First-principles data

r²SCAN run on PaCl4 (space group I41/amd), (001) surface, 7.5 Å film finished: ionisation energy = 5.14 eV
PBEsol run on Rb2RhF6 (space group P-3m1), (11-20) surface, 5.9 Å film finished: ionisation energy = 5.51 eV
r2SCAN+D3(BJ) run on MoSSe (space group No. 59), isolated sheet, N = 2 layers finished: ionisation energy = 5.45 eV
r2SCAN+D3(BJ) run on Zn3SSeTe (space group No. 44), (100) surface, 8.1 Å thick layer finished: ionisation energy = 5.50 eV
LDA run on Y3ScC2Se2 (space group No. 156), (11-20) surface, 5.5 Å thick layer finished: ionisation energy = 3.99 eV
optPBE-vdW run on Ba3In2O4S2 (space group I4/mmm), (101) surface, 4.2 Å film finished: ionisation energy = 5.13 eV
HSE06 run on Ag2GeSSe2 (space group No. 36), (010) surface, 3.6 Å thick layer finished: ionisation energy = 5.98 eV
r2SCAN+D3(BJ) run on SbAt3 (space group R-3), sheet, 3 layers finished: ionisation energy = 5.76 eV
LDA run on bismuth(III) telluride (space group No. 62), isolated sheet, 1-layer-thick film finished: ionisation energy = 5.43 eV [experiment: Bi2Te3 (R-3m): ionisation energy = 5.3 eV (photoemission threshold)]
r²SCAN run on MoSeTe, P substituting for Te in a sheet, 1 in 12 (remark: doubtful) finished: ionisation energy = 5.16 eV
BLYP+D3 run on silver copper sulfide (space group No. 62), (100) surface, 15.9 Å thick layer finished: ionisation energy = 3.04 eV
PBEsol run on GaAl2N2P (space group No. 156), (11-20) surface, 8.3 Å thick layer finished: ionisation energy = 4.72 eV
LDA run on NaLiZnTe2 (space group No. 156), (11-20) surface, 11.0 Å thick layer finished: ionisation energy = 5.10 eV
HSE06 run on SrThBr6, Br-site S (next to 2 Th) in a sheet, 1 in every 24 substituted finished: ionisation energy = 7.35 eV
PBEsol run on K2UF6 (space group P-62m), (10-10) surface, 22.7 Å film finished: ionisation energy = 2.76 eV
PBEsol run on B-tantala, (001) surface, 8.1 Å thick layer finished: ionisation energy = 8.36 eV
PBEsol run on Ag2AuVS4 (space group No. 121), (100) surface, 5.5 Å thick layer finished: ionisation energy = 5.79 eV
r²SCAN run on Cd4HgSTe4 (space group No. 160), (11-20) surface, 9.0 Å thick layer finished: ionisation energy = 5.55 eV
HSE06 run on MgZn2O3 (space group P-3m1), (10-10) surface, 5.2 Å film finished: ionisation energy = 5.89 eV
PBEsol run on KVCl6 (space group No. 216), (110) surface, 17.0 Å thick layer finished: ionisation energy = 7.23 eV
rev-vdW-DF2 run on ScAlCl6 (space group No. 146), isolated sheet, N = 2 layers finished: ionisation energy = 8.13 eV
LDA run on ordered In0.2Ga0.8P (space group No. 160), (11-20) surface, 3.9 Å thick layer finished: ionisation energy = 5.75 eV
HISS run on CdHg4ZnS6 (space group No. 8), (010) surface, 12.2 Å thick layer finished: ionisation energy = 6.67 eV
HSE06+D3 run on InGaS2Se (space group No. 36), isolated sheet, N = 2 layers finished: ionisation energy = 7.05 eV